{"formula": "Si30B8O72 model of borosilicate glass with four B for every 15 Si", "case": "reaction Si-O + HCl → Si-Cl + H-O of one molecule with one Si-O bond, for one 1.62 Å Si–O bond chosen for its low-energy transition state, attacked Si coordinated by 4 O, leaving O by 2 Si, Si–O–Si angle 127°", "xc": "PBE0-D3(BJ) on r2SCAN+rVV10 geometries", "remark": "the same calculation in r2SCAN+rVV10 missed its lab check on reaction energies; the glass is a bond-switching model", "product-state energy with the free molecule plus empty glass as the zero of energy (negative = more stable) [eV]": 0.56}
{"formula": "reaction CO* → C* + O* on Si/Ti-terminated C54-TiSi2(131) (axes a < b < c)", "xc": "r2SCAN+rVV10//rev-vdW-DF2", "remark": "not checked against measurements; the surface itself rearranges", "energy change of the surface reaction, each species adsorbed on its own [eV]": -1.25}
{"formula": "amidine N–H bond cleavage, HMe-amd* → Me-amd* + H*, on the mixed Al/Ru termination of RuAl(110)", "case": "HMe-amd: N,N'-dimethylacetamidine, Me-amd: N,N'-dimethylacetamidinate", "xc": "optB88-vdW//rev-vdW-DF2", "remark": "not checked against measurements", "energy change of the surface reaction, each species adsorbed on its own [eV]": -0.34}
{"formula": "SiH2I(a) → SiH2(a) + I(a) on the Si-terminated (110) face of Mo5Si3", "xc": "RPBE//rev-vdW-DF2", "remark": "not checked against measurements", "energy change of the surface reaction, each species adsorbed on its own [eV]": -0.30}
{"formula": "hydroxylated hexagonal La2O3(0001), with 10.0 OH per nm²", "case": "reaction OH* + AcOH → OAc* + H2O (surface group's replacement), 1.20 nm² cell", "xc": "ωB97M-V//r2SCAN+rVV10", "remark": "not checked against measurements", "ΔE_rxn from the separated reactants to the separated products, at the most favourable site found [eV]": -1.00}
{"formula": "N2H4* → 2 NH2* on CH2CHCHCH2-precovered Ru(0001) (2.0 CH2CHCHCH2/nm²)", "case": "1.02 nm² of surface per periodic cell", "xc": "r2SCAN+rVV10//rev-vdW-DF2", "remark": "not checked against measurements", "energy change of the surface reaction, each species adsorbed on its own [eV]": -2.04}
{"formula": "the reaction HCOOH* → CHOH* + O* on Rh(111) precovered with 1.9 (Cp) per nm²", "case": "1.57 nm² cell", "xc": "RPBE//rev-vdW-DF2", "remark": "not checked against measurements; an adsorbed state may be short-lived", "energy change of the surface reaction, each species adsorbed on its own [eV]": 0.49}
{"formula": "amorphous phase of TeO2", "case": "reaction Te-O + H2O → Te-OH + H-O of one molecule with one Te-O bond, for one representative 2.02 Å Te–O bond, attacked Te coordinated by 4 O, leaving O by 2 Te, Te–O–Te angle 119°", "xc": "PBE0-D3(BJ) on r2SCAN+rVV10 geometries", "remark": "the same calculation in r2SCAN+rVV10 missed its lab check on reaction energies; a learned potential made the glass; the attacked bond doesn't fully break", "product-state energy with the free molecule plus empty glass as the zero of energy (negative = more stable) [eV]": 0.38}
{"formula": "decomposition of adsorbed Ta(NH)I4 to adsorbed Ta(NH)I3 and adsorbed I on the nitrogen-terminated (10-11) face of ε-TaN", "xc": "r2SCAN+rVV10//rev-vdW-DF2", "remark": "this method puts whole depositions too far uphill; a pose with a barely broken bond is lower", "energy change of the surface reaction, each species adsorbed on its own [eV]": -0.31}
{"formula": "SiCl3I* → SiCl3* + I* on the Mo/Si-terminated (110) surface of tetragonal MoSi2", "xc": "rev-vdW-DF2", "remark": "not checked against measurements", "energy change of the surface reaction, each species adsorbed on its own [eV]": -0.46}
{"formula": "reaction AlH(Me-amd)* → AlH* + Me-amd* on Al-terminated Ni2Al3(10-11)", "case": "Me-amd: N,N'-dimethylacetamidinate", "xc": "r2SCAN+rVV10//rev-vdW-DF2", "remark": "this method puts whole depositions too far uphill", "energy change of the surface reaction, each species adsorbed on its own [eV]": -0.15}
{"formula": "elementary step SiI3CH3* → SiI2CH3* + I* at the Si/Ti-terminated (0001) surface of Ti5Si3", "xc": "r2SCAN+rVV10//rev-vdW-DF2", "remark": "not checked against measurements; run without spin, with rev-vdW-DF2's change with spin added; the program warned about an electronic state", "energy change of the surface reaction, each species adsorbed on its own [eV]": -3.58}
{"formula": "reaction cyclo[C(CH3)N(CH3)SiN(CH3)]* → SiN(C(CH3)(NCH3))(CH3)* on Ni/Si-terminated NiSi(010) (axes b < a < c)", "xc": "RPBE//rev-vdW-DF2", "remark": "not checked against measurements", "energy change of the surface reaction, each species adsorbed on its own [eV]": -1.01}
{"formula": "reaction ZrCp2Cl* + Al(CH3)3Cl* → Zr(CH3)Cp2Cl* + Al(CH3)2Cl* on Al-terminated D023-ZrAl3(110)", "xc": "optB88-vdW//rev-vdW-DF2", "remark": "this method puts whole depositions too far uphill", "energy change of the surface reaction, each species adsorbed on its own [eV]": 0.04}
{"formula": "elementary step CH* → C* + H* on CoAl(110) (Al/Co-terminated)", "xc": "rev-vdW-DF2", "remark": "not checked against measurements", "energy change of the surface reaction, each species adsorbed on its own [eV]": -0.14}
{"formula": "CC(O)CCHO(ads) → CC(O)CCO(ads) + H(ads) on the Ir(100) surface", "xc": "RPBE//rev-vdW-DF2", "remark": "not checked against measurements", "energy change of the surface reaction, each species adsorbed on its own [eV]": -0.08}
{"formula": "the reaction CF2* → CF* + F* on Mo(110)", "xc": "rev-vdW-DF2", "remark": "not checked against measurements", "energy change of the surface reaction, each species adsorbed on its own [eV]": -2.37}
{"formula": "the reaction CH2C(O)CHC(CH)O* → CH2C(O)CHCO* + CH* on Pt(111)", "xc": "rev-vdW-DF2", "remark": "not checked against measurements", "energy change of the surface reaction, each species adsorbed on its own [eV]": -0.70}
{"formula": "cleavage of AlCl4* into AlCl3* and Cl* on Al/Cu-terminated η2-CuAl(001) (setting with b shortest and a longest)", "xc": "rev-vdW-DF2", "remark": "this method puts whole depositions too far uphill", "energy change of the surface reaction, each species adsorbed on its own [eV]": -0.30}
{"formula": "the reaction ZrCpCl3* → ZrCl3* + (Cp)* on Si-terminated ZrSi2(021) (axes c < a < b)", "xc": "rev-vdW-DF2", "remark": "this method puts whole depositions too far uphill", "energy change of the surface reaction, each species adsorbed on its own [eV]": 0.04}
{"formula": "H-terminated Ge(110) (one H per surface Ge atom)", "case": "etch step (*Ge)GeH3 → *GeH + GeH2(g) (GeH2 leaving; once the site has reacted with 2 H2), computational cell spanning 1.36 nm² in the surface plane", "xc": "RPBE//r2SCAN+rVV10", "remark": "r2SCAN+rVV10 missed its lab check on desorption; may include the relief of strain in an etched pit", "energy of reaction to form the isolated products [eV]": 0.58}
{"formula": "bare GaSb(110)", "case": "etch step (*Cl)(*SbCl)GaCl2 → the surface without it + GaCl3(g) (GaCl3 leaving; once the site has reacted with 3 Cl2), 1.58 nm² cell", "xc": "rev-vdW-DF2//r2SCAN+rVV10", "remark": "not checked against measurements; other bonds change too", "overall reaction energy to the desorbed products [eV]": 0.29, "energy change on desorption of the gaseous product [eV]": 1.40}
{"formula": "anatase TiO2(001) ALD starting surface with 4.7 terminal hydroxyls (OH) per nm²", "case": "reaction O-H* + O-TiF3* → (O)2TiF2* + HF (later ligand exchange; following O-H* + TiF4 → O-TiF3* + HF; the grafted Ti is bonded to one O and one OH of the surface), cell cross-section 1.28 nm² parallel to the surface", "xc": "RPBE//r2SCAN+rVV10", "remark": "not checked against measurements", "reaction energy ΔEr to the isolated products [eV]": 0.31, "ΔE(ads. products), pre-desorption reaction energy [eV]": 0.31, "ΔE_des of the gaseous product [eV]": 0.00}
{"formula": "fluorine-passivated α-Al2O3(0001) with 10.2 fluorine atoms per nm²", "case": "ligand transfer F* + Al(CH3)3 → CH3* + AlF(CH3)2, which hands CH3 to a top Al atom (originally bonded to 2 O and 2 F; already with 2 CH3 in place of as many F), simulation cell with a 1.37 nm² cross-section parallel to the surface", "xc": "r2SCAN+rVV10", "remark": "not checked against measurements; other bonds change too; the product has a lower form; the starting surface has a lower form", "ΔEr from isolated reactants to desorbed products [eV]": 3.04, "energy change on desorption of the gaseous product [eV]": 2.51}